DFT results

Within r2SCAN+rVV10, Li3Sb (100) (Fm-3m) on top of Rb2PtS2 (001) (Immm) is found to have a work of separation (WoS) of 0.860 J/m², a closest atomic contact across the interface of 2.52 Å and an interface dipole of 2.29 eV.

Fm-3m LiI(110) on I41/amd TiO2(101) was studied in r2SCAN+rVV10, where its work of separation (WoS) equals 0.449 J/m², its closest atomic contact across the interface equals 1.95 Å and its interface dipole equals 0.266 eV.

Ag (100) (Fm-3m) on top of NbN (10-10) (P-6m2) was studied in r2SCAN+rVV10, where its work of separation (WoS) equals 1.86 J/m², its closest atomic contact across the interface equals 2.26 Å and its ΔΦ (film relative to the substrate) equals -1.36 eV.

LiB3O5 (100) (Pna2_1) on top of GeO2 (100) (P4_2/mnm) was studied in r2SCAN+rVV10, where its work of separation (WoS) equals 0.883 J/m², its closest atomic contact across the interface equals 1.53 Å and its interface dipole equals -0.992 eV.

W (110) (Im-3m) on top of Ni2Si (001) (Pnma), fit 3 was studied in r2SCAN+rVV10, where its work of separation (WoS) equals 4.79 J/m², its closest atomic contact across the interface equals 2.43 Å and its ΔΦ (film relative to the substrate) equals 0.456 eV.

Within r2SCAN+rVV10, AlN (10-10) (P6_3mc) on top of YVO4 (110) (I4_1/amd) is found to have a work of separation (WoS) of 1.83 J/m², a closest atomic contact across the interface of 1.76 Å and an interface dipole of 0.303 eV.

Within r2SCAN+rVV10, P41212 SiO2(001) on P2/c ScNbO4(010) is found to have a work of separation (WoS) of 2.69 J/m², a closest atomic contact across the interface of 1.66 Å and an interface dipole of 2.37 eV.

Na2O (111) (Fm-3m) on top of SrGd2O4 (100) (Pnma), fit 2 was studied in r2SCAN+rVV10, where its work of separation (WoS) equals 0.979 J/m², its closest atomic contact across the interface equals 2.17 Å and its interface dipole equals -0.938 eV.

Within r2SCAN+rVV10, ScAl3 (100) (Pm-3m) on top of LiF (100) (Fm-3m) (remark: this method failed a lab check: work of separation) is found to have a work of separation (WoS) of 0.581 J/m².

BaTiO3 (110) (P4mm) on top of Ba2ZrO4 (001) (I4/mmm) was studied in r2SCAN+rVV10, where its work of separation (WoS) equals 0.714 J/m², its closest atomic contact across the interface equals 2.53 Å and its interface dipole equals 1.13 eV.

NaF (100) (Fm-3m) on top of ErNiSb (110) (F-43m), fit 2 was studied in r2SCAN+rVV10, where its work of separation (WoS) equals 0.653 J/m², its closest atomic contact across the interface equals 2.26 Å and its interface dipole equals -2.42 eV.

ScSe (100) (Fm-3m) on top of Zr (0001) (P6_3/mmc) was studied in r2SCAN+rVV10, where its work of separation (WoS) equals 2.08 J/m², its closest atomic contact across the interface equals 2.82 Å and its ΔΦ (film relative to the substrate) equals -1.36 eV.

NaCl (100) (Fm-3m) on top of LaAlO3 (110) (Pm-3m), fit 3 was studied in r2SCAN+rVV10, where its work of separation (WoS) equals 0.589 J/m², its closest atomic contact across the interface equals 2.21 Å and its interface dipole equals -0.467 eV.

Within r2SCAN+rVV10, Ag (111) (Fm-3m) on top of Mo3Te4 (10-11) (R-3), fit 4 is found to have a work of separation (WoS) of 1.18 J/m², a closest atomic contact across the interface of 2.68 Å and a ΔΦ (film relative to the substrate) of -0.652 eV.

CuPd (110) on a LaScO3 (100) (orthorhombic perovskite structure) substrate was studied in r2SCAN+rVV10 (remark: this method failed a lab check: a work of adhesion's change between two substrates), where its interfacial cleavage energy equals 1.38 J/m², its work of adhesion (limited to the metal's work of cohesion) equals 1.38 J/m² and its equilibrium contact angle equals 107 deg.

F-43m CuI(100) on R-3m CuGaO2(01-12) was studied in r2SCAN+rVV10, where its work of separation (WoS) equals 0.459 J/m², its closest atomic contact across the interface equals 2.03 Å and its interface dipole equals 1.06 eV.